First-principles data

According to r²SCAN+rVV10, a Si atom (bonded to 2 N and 2 C) of intact adsorbed SiMe2(NMe2)2 on clean amorphous InGaZnO4 (coverage 0.86 per nm²) (remark: one small patch, and a learned potential made the glass) has a length of the shortest silicon–nitrogen bond of 1.79 Å, a max. Si-N bond distance of 1.80 Å, a length of the shortest silicon–carbon bond of 1.85 Å, a max. Si-C bond distance of 1.87 Å and a height h above the top non-H atom of the adsorbate-free slab of 1.4 Å.